Simulation summary

r2SCAN+rVV10 run on Ge(110), with one H on each top Ge atom, after adsorbing 2.2 HCl per nm², 1.36 nm² cell (remark: a rebuilt layer, which a real surface needn't reach; this method missed its lab check on level shifts) finished: valence band maximum of the slab's upper half relative to vacuum = -5.03 eV, LUMO energy of the top half of the slab with respect to the vacuum level = -3.90 eV